| Crystal | Space group | Case | Functional | Remark | Result |
|---|---|---|---|---|---|
| Hf2ZrO6 | Immm, No. 71 | - | HSE06 hybrid DFT | - | computed Eg 5.21 eV |
| CeZnCuO4 | I4mm | on the lattice of CeCdCuO4 | r2SCAN meta-GGA | - | density of electronic states g(E) within roughly 0.2 eV on either side of the Fermi level 0.149 states/eV per atom |
| Ni3Ag2CuSn2 | Pm, No. 6 | +1.5% biaxial strain in the (010) plane, other dimensions held | DFT (PBEsol) | - | average distance from each atom to its closest neighbor 2.590 Å; distance from copper to the closest atom in its first coordination shell 2.600 Å; distance from Cu to its farthest first-shell neighbor 2.852 Å |
| Sn2SSe3 | P-3m1 | at 1.5 GPa | PBE+D3 | - | hole conductivity effective mass (directional harmonic mean) 0.595 m_e |
| WS2 | - | two-dimensional structure, -2% biaxial strain in its plane | DFT (PBE) | without LO-TO splitting | top zone-centre optical mode 435 cm-1 |
| HfV3O8 | Pmmm | - | DFT (PBEsol) | - | density 6.106 g/cm^3; average distance from each atom to its closest neighbor 1.929 Å; unit cell dimension a 2.945 Å; b 6.502 Å; cell length c 6.524 Å; mean Hf-site bond distance (CN = 6) 2.023 Å |
| Ga2AlN3 | P3m1, No. 156 | +3% biaxial strain in the (0001) plane, other dimensions held | DFT (PBEsol) | - | lowest zone-centre optic mode frequency (negative when imaginary) 125.4 cm-1 |
| BaSrHgP2 | P3m1 | - | PET-OMAD-S (machine-learned potential) | - | VRH shear modulus G 21.77 GPa; Young's modulus (Voigt–Reuss–Hill average) 55.83 GPa; elastic stiffness c11 82.71 GPa; elastic stiffness c12 38.60 GPa; elastic stiffness c13 27.79 GPa; elastic stiffness c33 49.15 GPa |